formula  symmetry  functional  σ_abs/V for a small spherical nanoparticle in water at λ = 400–700 nm [μm²/μm³]  σ_abs/V for a small spherical nanoparticle in water at λ = 700–1350 nm [μm²/μm³]
intermetallic FePdPt2  R3m  r²SCAN  14  2.9
La3RhSe2 (lanthanum rhodium selenide)  I4/mmm  r2SCAN+rVV10  13  13